Calculated properties

[HSE06] BSi2As (space group I-42d), +1% biaxial strain in the (100) plane: theoretical smallest direct gap = 0.602 eV, strain energy = 2.362 meV per atom, mean biaxial stress (tension positive) = 2.311 GPa
[r2SCAN] YCuOTe (space group P4/nmm, no. 129): density = 6.599 g/cm^3, mean nearest-neighbour distance = 2.455 angstrom, a = 3.983 angstrom, lattice parameter c = 9.391 angstrom, avg. NN distance at the Y site (4 neighbors) = 2.261 angstrom